Crystal & Symmetry & Theory & Density [g/cm^3] & Formation energy with respect to competing phases [meV per atom] & observed \\
\hline
LiTiVO4 & Imma & r2SCAN+U & 3.84 & -5 & - \\
monoclinic gallium sulfide (Ga2S3) & P21/c & r2SCAN+D4 & 3.44 & 51 & Ga2S3 (monoclinic, wurtzite superstructure, Cc): density 3.77 g/cm³ \\